First-principles data

crystal  case  method  remark  result
bare Rh(111)  Co atom (bonded to H, 4 C and Co, and to Rh of the surface) of intact adsorbed dicobalt hexacarbonyl tert-butylacetylene, coverage 1.01 per nm²  PBEsol ΔSCF on r²SCAN+rVV10 geometries  not checked against measurements; partly dissociated, with a bond stretched by over 18%; at best metastable, as a reacted form is lower; less sure for a transition metal in a compound  core-level Co 2p3/2 binding-energy shift (relative to Co bonded to 5 C and Co in gaseous CCTBA, after adding the adsorbate-free surface's work function) -2.70 eV
bare Co(0001) slab  surface Co atom (bonded to 9 Co, and to O of the adsorbate; level with the adsorbate-free surface's top heavy atom; one of 3 alike) beside reacted SOCl2 (split into S (on Co), O (on Co) and 2 × Cl (on Co)), surface coverage 1.19 nm⁻²  RPBE ΔSCF on r²SCAN+rVV10 geometries  other products may be lower; about the mean of a spin-split line  ΔBE(Co 2p3/2) vs. the substrate peak 0.02 eV
bare (-111) surface of monoclinic ZrO2  Co atom (bonded to 7 C, and to Zr of the surface) of intact adsorbed CoCp(CO)2, surface coverage 0.75 nm⁻²  PBEsol ΔSCF on r²SCAN+rVV10 geometries  not checked against measurements; less sure, as electrons probably drifted into a level that the hole pulls down; less sure for a transition metal in a compound  Co 2p3/2 core-level shift relative to Co bonded to 7 C in gas-phase CpCo(CO)2 -1.37 eV